Calculated properties

r²SCAN predicts that Ca2Pd2Au in Immm has a calculated band gap including spin-orbit coupling of 0.00 eV. HSE06 gives LiY2AgSe4 in P2/m a calculated energy gap of 2.35 eV. r²SCAN gives FePt2Cu in I4/mmm an avg. Bader vol. (Fe) of 9.6 Å^3, an avg. Bader vol. (Pt) of 17.4 Å^3 and an avg. Bader vol. (Cu) of 10.3 Å^3. r2SCAN+U gives double perovskite Sr2FeIrO6 in C2/m a nearest-neighbour Ir–O distance of 1.96 angstrom, a nearest-neighbour Fe–O distance of 2.00 angstrom and a nearest-neighbour Sr–O distance of 2.55 angstrom. HSE06 predicts that YTcO4Br in C2/m has a calculated lowest direct bandgap of 1.54 eV. r²SCAN gives InGaSn in I4mm a width of the energy range where the principal components of Re ε differ in sign of 0.00 eV and an average interband ε₂ between 800 and 2500 nm of 79. r²SCAN predicts that lithium orthosilicate in Cmcm has an energy separation ΔE to the next valence band of 0.02 eV. r²SCAN predicts that Zr6FeIn2 in P-62m has an asymptotic Curie temperature of 297 K. HSE06 gives Cs2SrMgAs2 in P-4m2 a calculated energy gap of 1.66 eV. HSE06 predicts that Rb3ScSb2 in Ibam has a calculated energy gap of 1.43 eV. r²SCAN gives Ti5VCo4 in P4/mmm a bare Drude plasma energy of 3.38 eV, a lowest bare plasma energy over all polarisations of 2.28 eV, a lowest plasmon frequency of 15.80 eV, a solar-weighted absorptance of an optically thick sample of 46 %, a visible transmittance T_vis at a film thickness of 10 nm of 20 % and a width of the energy range where the principal components of Re ε differ in sign of 0.00 eV. r²SCAN predicts that Ba3SrRh2O9 in P-3m1 has a formation energy per atom of -2.07 eV per atom. r²SCAN gives NaLiCuH3 in P21/m an energy separation ΔE to the next valence band of 0.17 eV. r²SCAN predicts that CrRh2Zn in Fm-3m has a formation energy per atom of -0.32 eV per atom. r2SCAN+rVV10 predicts that KAsSe2 in Cc has an avg. Bader vol. (K) of 21.4 Å^3, an avg. Bader vol. (As) of 25.7 Å^3 and an avg. Bader vol. (Se) of 36.9 Å^3. r²SCAN predicts that V2Pd3 in I4/mmm has an avg. spin mag. moment per V (own + induced) of 2 μB.